DFT results

TiCr<sub>2</sub>Se<sub>4</sub> (C2/m, No. 12) by r2SCAN meta-GGA => calculated band gap 0.00 eV
In<sub>6</sub>HgTe<sub>4</sub> (P-1, No. 2) by r2SCAN+rVV10 => elongation of the equilibrium shape 1.01, flatness of the equilibrium shape 1.05, share of the equilibrium shape on its main form of face 12 %, mean surface energy of the equilibrium shape 0.375 J/m², formation energy of a 5 nm particle -0.136 eV per atom, sphericity of the equilibrium shape 0.95
H-LaBO<sub>3</sub> (P2<sub>1</sub>/m, No. 11) by HSE06 hybrid DFT => calculated band gap 6.23 eV
Al<sub>4</sub>Pa (Imma, No. 74) by r2SCAN meta-GGA => energy of the cheapest swap of two unlike atoms 2.60 eV
CrGeO<sub>2</sub> (R-3m, No. 166), (11-1) surface by r2SCAN meta-GGA => surface energy 1.12 J/m2
KBi2CuS4 (Cmc21) by r2SCAN+rVV10 => formation energy -0.66 eV/atom
Ho<sub>2</sub>PoS<sub>2</sub> (Immm, No. 71) by r2SCAN+rVV10 => formation energy -2.04 eV/atom
MgAl(HAsO<sub>4</sub>)(AsO<sub>4</sub>)·2H<sub>2</sub>O (P2<sub>1</sub>, No. 4), (11-1) surface by r2SCAN+rVV10 => surface energy 0.80 J/m2
Fe9CoAl4 (R-3m) by r2SCAN meta-GGA => net magnetic moment 1.64 μB/atom
HfZr3 (P63/mmc), (10-12) surface by r2SCAN meta-GGA => work function 3.52 eV
RuFe<sub>15</sub>P<sub>64</sub> (C2, No. 5) by r2SCAN meta-GGA => bulk modulus 147 GPa
Dy3SiS2 (Immm), (103) surface by r2SCAN meta-GGA => work function 3.05 eV
Hg2MoO3(SeO3) (Pbcm), interstitial H by the study of a defect in HSE06 (with r2SCAN's lattice and size correction) => defect's deepest level by HSE06, from the nearer band edge 1.43 eV, interstitial hydrogen's donor level below the conduction-band bottom, by HSE06 1.43 eV, formation energy of interstitial H⁺ at the valence-band top, from H2 gas, by HSE06 -1.35 eV
ZrY<sub>4</sub>N<sub>5</sub> (I4/m, No. 87), (001) surface by RPBE => adsorption energy of whole NH3 in RPBE -0.41 eV
MgZr2N3 (C2/m) by r2SCAN meta-GGA => mean surface energy of the equilibrium shape 1.362 J/m², flatness of the equilibrium shape 1, elongation of the equilibrium shape 1.02, sphericity of the equilibrium shape 0.81, formation energy of a 5 nm particle -1.567 eV per atom
GaTi<sub>2</sub>C MAX phase (P6<sub>3</sub>/mmc, No. 194), (10-10) surface, slab: large by r2SCAN meta-GGA => adsorption energy of H by r2SCAN -0.721 eV